| Formula | Space group | Case | Method | Density of states within about 0.4 eV of the Fermi level [states/eV per atom] |
|---|---|---|---|---|
| HfTi2VN4 | P4mm, tetragonal | Vac(N) (q = 0) center (next to 4 Hf, 1 Ti and 1 V), 32-site supercell | HSE06 hybrid DFT | 0.407 |